transition-state theory on RPBE//r²SCAN+rVV10 gives the reaction NH2(g) + H* → NH3(g) (abstraction by a radical) at a surface C atom on SiC (4H polytype, (000-1) face, H-covered) (calculated in a cell of 0.98 square nanometers) (remark: r2SCAN+rVV10 missed its lab check on barriers) a log10 of the rate of crossing the barrier in s⁻¹ (from the gas at 1 Torr, per free site, 1100 °C) of 4.1, a log10 of the rate of crossing the barrier in s⁻¹ (from the gas at 1 Torr, per free site, 1350 °C) of 4.2 and a log10 of the rate of crossing the barrier in s⁻¹ (from the gas at 1 Torr, per free site, 1600 °C) of 4.4.
DD-RSH-CAM predicts that Ca on the Zr site (Ca_Zr) in zircon (ZrSiO4) (remark: a charge may not be stable) has a transition level above valence band (0/-1) of 1.96 eV, a transition level below conduction band (0/-1) of 6.03 eV, a transition level above valence band (-1/-2) of 1.97 eV and a transition level below conduction band (-1/-2) of 6.02 eV.
DFT-r2SCAN predicts that α-Ga2O3 (R-3c) with Hf on 3.12% of the Ga sites (1.3×10²¹ cm⁻³) (periodic array of neutral dopants, at the undoped r2SCAN lattice, no spin-orbit coupling) (remark: the same calculation in HSE06 missed its lab check) has a theoretical change in the band gap (undoped host with as many electrons in jellium) of -0.018 eV, an optical effective mass (undoped host with as many electrons in jellium) of 0.437 m_e and a unscreened plasma energy (undoped host with as many electrons in jellium) of 2.02 eV.
DFT-PBEsol gives t-ZrO2:Sc (P42/nmc) with 12.5% Sc on the cation sublattice and 3.12% charge-compensating V_O on the O sublattice (-2% biaxial strain relative to the polar phase's (001) plane, lowest-energy orientation for this phase, one Zr28Sc4O62 SQS cell) (remark: the same calculation in r2SCAN+rVV10 missed its lab check) a mean static permittivity (at fixed strain) of 38.2, a static permittivity normal to the film (at fixed strain, with its fourfold axis along the film's normal) of 22.2, a lowest principal static permittivity (at fixed strain) of 22.2, a middle principal static permittivity (at fixed strain) of 40.8 and a highest principal static permittivity (at fixed strain) of 51.7.
HSE06 on r²SCAN geometries predicts that a Ga atom (bonded to 4 O; 3.23 Å from the defect) at an O vacancy (charge 0; the missing O was bonded to 2 Ga and 1 Zn; nearest metals Zn at 1.6 Å, Ga at 1.7 Å, Ga at 2.4 Å, Ga at 3.1 Å and Ga at 3.2 Å) in amorphous Ga-Zn oxide (Ga:Zn = 2:1) (remark: such values missed their lab check; a learned potential made the glass) has a quadrupole coupling C_Q of ⁷¹Ga of 14.8 MHz.
RPBE predicts that Ru in place of Al at the Σ = 9 (221) symmetric tilt grain boundary (tilt axis [1-10]) in CsCl-type NiAl (solute concentration at the boundary of 1 atom/0.74 nm²) (remark: not checked against measurements) has a segregation energy from a substitutional site in bulk NiAl (negative if bound) (most stable site) of -0.82 eV.
DFT-r2SCAN predicts that a Zn atom (bonded to 4 O; 2.39 Å from the defect) at two interstitial H from a split H2 (charge 0; as one H on metal and a hydroxyl; the metals nearest to either H are Zn at 1.7 Å, Zn at 1.7 Å, Zn at 2.3 Å, Zn at 2.4 Å and Zn at 2.6 Å) in indium zinc oxide (amorphous, 1 In per 5 Zn) (remark: such values missed their lab check; a learned potential made the glass) has a quadrupole coupling C_Q of ⁶⁷Zn of 19.2 MHz and a field-gradient asymmetry η of 0.13.
harmonic transition-state theory on rev-vdW-DF2 gives the reaction Cu(P(CH3)3)(Cp)* → Cu(cyclo[CCHCHCHCH])(P(CH3)3)* + H* on Cu(111) (remark: this method missed its lab check on barriers) a log10 of the forward rate constant in s⁻¹ (200 °C) of 0.0, a log10 of the forward rate constant in s⁻¹ (300 °C) of 2.2, a log10 of the forward rate constant in s⁻¹ (400 °C) of 3.7 and a log10 of the reaction probability per collision from the gas (300 °C) of -0.4.